When fcc Y (Fm-3m) is calculated with r2SCAN, the density of electronic states g(E) within roughly 0.4 eV on either side of the Fermi level is 1.501 states/eV per atom.
When NbS₂ (C2/m, #12) is calculated with TASK, the density of electronic states g(E) within roughly 0.4 eV on either side of the Fermi level is 0.497 states/eV per atom.
When HfZr₃Nb₂N₆ (P6̄m2, #187) is calculated with r2SCAN+SOC, the density of electronic states g(E) within roughly 0.4 eV on either side of the Fermi level is 0.340 states/eV per atom.
When ZrZn₅ (P2/m, #10) is calculated with SOGGA, the density of electronic states g(E) within roughly 0.4 eV on either side of the Fermi level is 0.381 states/eV per atom.
We ran r2SCAN-L on MnAu₇ (I4/mmm, #139) and found that its density of electronic states g(E) within roughly 0.4 eV on either side of the Fermi level is 0.371 states/eV per atom and its maximum local spin moment is 4.266 μB.
We ran PBEsol+SOC on Mn4FeNi3 (Fmm2) and found that its density of electronic states g(E) within roughly 0.4 eV on either side of the Fermi level is 1.390 states/eV per atom, its maximum local spin moment is 0.054 μB and its max. abs. orbital moment on a single atom is 0.002 μB.
We ran PBEsol on V₅MoN₆ (P6̄2m, #189) and found that its density of electronic states g(E) within roughly 0.4 eV on either side of the Fermi level is 0.238 states/eV per atom, its G_VRH is 288.3 GPa, its Hill-averaged Young's modulus is 685.0 GPa, its c11 is 709.4 GPa, its c12 is 171.2 GPa and its c13 is 153.9 GPa.
When Ti2RhAl8 (P4/mmm) is calculated with PBEsol+SOC, the density of electronic states g(E) within roughly 0.4 eV on either side of the Fermi level is 0.462 states/eV per atom.
When WMo₂AlC₂ (P6₃/mmc, #194) is calculated with HSE06, the density of electronic states g(E) within roughly 0.4 eV on either side of the Fermi level is 0.559 states/eV per atom.
We ran optB86b-vdW on CoRu₃Sn₈ (P422, #89) and found that its density of electronic states g(E) within roughly 0.4 eV on either side of the Fermi level is 0.675 states/eV per atom.
When NbPt₄ (I4/m, #87) is calculated with r2SCAN, the density of electronic states g(E) within roughly 0.4 eV on either side of the Fermi level is 0.947 states/eV per atom and the frequency of the highest optical mode at Γ in the computed cell is 196.8 1/cm.
When Hf₂Ti₃Ir (R3̄m, #166) is calculated with r2SCAN+rVV10, the density of electronic states g(E) within roughly 0.4 eV on either side of the Fermi level is 1.221 states/eV per atom.
We ran r2SCAN+SOC on Ta4ZrNbW2Co4 (Amm2) (-0.75% biaxial strain in the (001) plane) and found that its density of electronic states g(E) within roughly 0.4 eV on either side of the Fermi level is 0.873 states/eV per atom, its ΔE vs. the undeformed cell is 1.561 meV atom⁻¹ and its average in-plane stress (tensile positive) is -2.249 GPa.
We ran r2SCAN+rVV10 on GeGa4STe6 (P-3m1) and found that its density of electronic states g(E) within roughly 0.4 eV on either side of the Fermi level is 0.346 states/eV per atom.
When YRhC2 (C2) is calculated with HSE12+SOC, the density of electronic states g(E) within roughly 0.4 eV on either side of the Fermi level is 0.101 states/eV per atom.
When ordered Ba₀.₅Ca₁.₅Ag (P4mm, #99) is calculated with HISS, the density of electronic states g(E) within roughly 0.4 eV on either side of the Fermi level is 0.727 states/eV per atom.
When Y₃LuGa₃B (Cm, #8) is calculated with r2SCAN, the density of electronic states g(E) within roughly 0.4 eV on either side of the Fermi level is 0.628 states/eV per atom and the frequency of the highest optical mode at Γ in the computed cell is 374.2 1/cm.
We ran r2SCAN on Ta₄Nb₇Mo (I4/mmm, #139) and found that its density of electronic states g(E) within roughly 0.4 eV on either side of the Fermi level is 1.247 states/eV per atom, its frequency of the highest optical mode at Γ in the computed cell is 216.6 1/cm and its ΔH_mix relative to TaMo₂ (P4/mmm) and TaNb₂ (P4/mmm) is 1.458 meV atom⁻¹.
When VMo₃Cu₄Al₄ (I4mm, #107) is calculated with MN15-L, the density of electronic states g(E) within roughly 0.4 eV on either side of the Fermi level is 0.442 states/eV per atom.
When CaCuGa₃ (F222, #22) is calculated with HSE06, the density of electronic states g(E) within roughly 0.4 eV on either side of the Fermi level is 0.289 states/eV per atom and the frequency of the highest optical mode at Γ in the computed cell is 244.3 1/cm.
We ran r2SCAN on Lu₃S₄ (C2/m, #12) and found that its density of electronic states g(E) within roughly 0.4 eV on either side of the Fermi level is 0.228 states/eV per atom and its frequency of the highest optical mode at Γ in the computed cell is 345.3 1/cm.
When Nb₂VCN₂ (Amm2, #38) is calculated with HSE06, the density of electronic states g(E) within roughly 0.4 eV on either side of the Fermi level is 0.365 states/eV per atom.
We ran r2SCAN on Co4GaAl2Sn (Pmmm) and found that its density of electronic states g(E) within roughly 0.4 eV on either side of the Fermi level is 0.390 states/eV per atom, its near-EF spin polarization is 21.83 %, its frequency of the highest optical mode at Γ in the computed cell is 330.6 1/cm, its maximum local spin moment is 0.845 μB and its ΔH_mix relative to Co₄GaAl₃ (Pmmm) and Co₄GaSn₃ (Pmmm) is 20.63 meV atom⁻¹.
We ran PBEsol on Mn₂Fe₂HfZrSi₄ (C222, #21) and found that its density of electronic states g(E) within roughly 0.4 eV on either side of the Fermi level is 0.687 states/eV per atom, its near-EF spin polarization is -34.09 % and its maximum local spin moment is 1.927 μB.